tetragonal V5Se4 (I4/m) (+1.5% axial strain in the [100] direction) was studied in PET-OMAD-S (machine-learned potential), where its energy relative to the unstrained cell equals 1.467 meV/atom and its uniaxial stress, positive in tension equals 2.006 GPa.

cubic InNi4Zr (F-43m) was studied in MGGAC, where its density of states within about 0.2 eV of the Fermi level equals 0.779 states/eV per atom.